Computed values

atomic N adsorbed on Mo(110) precovered with 2.3 (EtCp) per nm², 1.75 nm² cell / optB88-vdW//rev-vdW-DF2 (remark: the same calculation in rev-vdW-DF2 missed its lab check on clean surfaces; the clean surface's cell may differ in width) / change in adsorption energy from the clean surface (positive if weaker) 0.02 eV
adsorbed H2O on Ru(0001) (cyclopentadienyl precoverage 1.9 nm⁻²), periodic surface cell of 1.59 square nanometres / r²SCAN+rVV10//rev-vdW-DF2 (remark: the same calculation in rev-vdW-DF2 missed its lab check on clean surfaces; the clean surface's cell may differ in width) / change in adsorption energy from the clean surface (positive if weaker) 0.10 eV
(CH3)3CNH2 adsorbate on Rh(111) precovered with ethylcyclopentadienyl at an areal density of 1.9 nm⁻², periodic surface cell of 1.57 square nanometres / rev-vdW-DF2 (remark: this method missed its lab check on clean surfaces; the clean surface's cell may differ in width) / change in adsorption energy from the clean surface (positive if weaker) 0.28 eV
(CH3)2NNH2/Ir(111) (methylcyclopentadienyl precoverage 1.9 nm⁻²), periodic surface cell of 1.61 square nanometres / rev-vdW-DF2 (remark: this method missed its lab check on clean surfaces; the clean surface's cell may differ in width) / change in adsorption energy from the clean surface (positive if weaker) 0.51 eV
NiCp(NO) adsorbed on Ni-terminated δ-Ni2Si(100) (axes b < a < c) precovered with 4.8 I per nm², periodic surface cell of 1.05 square nanometres / rev-vdW-DF2 (remark: this method missed its lab check on clean surfaces; an adsorbate's ring lies on the surface, and has nearly left its metal; it binds differently on the clean surface) / change in adsorption energy from the clean surface (positive if weaker) 1.51 eV
RhCl3 adsorbed on Si-terminated MnP-type RhSi(011) (axes b < a < c) precovered with 7.6 CH3 per nm², periodic surface cell of 1.58 square nanometres / rev-vdW-DF2 (remark: this method missed its lab check on clean surfaces; the layer rearranges into a higher form than its reference, and a lower one may exist; an adsorbed state may be short-lived; it may split as it lands; the search may have missed a lower arrangement of the layer) / change in adsorption energy from the clean surface (positive if weaker) 2.24 eV
SiH3SiH2 on tetragonal MoSi2(112), Si-terminated, precovered with C6H6 (1.8 nm⁻²), periodic surface cell of 1.65 square nanometres / r²SCAN+rVV10//rev-vdW-DF2 (remark: the same calculation in rev-vdW-DF2 missed its lab check on clean surfaces; the clean surface's cell may differ in width) / change in adsorption energy from the clean surface (positive if weaker) 0.22 eV
AlCl3 adsorbed on the Cp-precovered, Al/Sc-terminated Al3Sc(111) surface (3.0 Cp/nm²), periodic surface cell of 2.03 square nanometres / rev-vdW-DF2 (remark: this method missed its lab check on clean surfaces; the surface itself rearranges; may include a further rebuilding of the surface; the clean surface's cell may differ in width) / change in adsorption energy from the clean surface (positive if weaker) 0.37 eV